trigonal ordered AlSe₀.₂₅S₀.₇₅ (space group P3m1), point defect V_Al (q = 0) (site 3 of 4), 32-atom cell, from the pure elements by PBE+D3(BJ) => formation energy 3.0 eV
monoclinic SnGe₃Si₂N₈ (space group Pm), point defect V_N (q = 0) (site 3 of 8), 42-atom cell, from the pure elements by PBEsol => formation energy 4.3 eV